Simulation summary

a-SiO$_2$ (4.1 OH/nm²), Sn atom (in Br2Sn; bonded to 2 Br, and to 2 O of the surface) of the adsorbed product of the step O-H* + O-SnBr3* → (O)2SnBr2* + HBr (earlier: SnBr4 binds at O-H and loses Br as HBr), adsorbed at an areal density of 0.69/nm²; r²SCAN ΔSCF on r²SCAN+rVV10 geometries (remark: its lab check passed, but had no case like this; one small patch, and a learned potential made the glass; the surface is metastable, as it has a lower form; its calibration, in a metal, may not carry over; the product may have lower forms); core-level Sn 3d5/2 binding energy (from the vacuum level of the adsorbate-free surface, calibrated to one measured line) 494.31 eV
hydroxylated rutile SnO$_2$(110) with surface densities of 4.7 terminal and 4.7 bridging OH per nm², Sn atom (in C4H12N2Sn; bonded to 2 N, and to 2 O of the surface) of the adsorbed product of the step O-H* + O-Sn(NMe2)3* → (O)2Sn(NMe2)2* + HNMe2 (earlier: Sn(NMe2)4 binds at O-H and loses NMe2 as HNMe2), adsorbed at an areal density of 0.78/nm²; PBEsol ΔSCF on r²SCAN+rVV10 geometries (remark: its lab check passed, but had no case like this; its calibration, in a metal, may not carry over; the product may have lower forms); core-level Sn 3d5/2 binding energy (from the vacuum level of the adsorbate-free surface, calibrated to one measured line) 491.98 eV